First-principles data

* Heusler ScCu2In in Fm-3m: GGA-PBEsol density of states within about 0.2 eV of the Fermi level 0.360 states/eV per atom, mean Fermi velocity 6.025 10⁵ m/s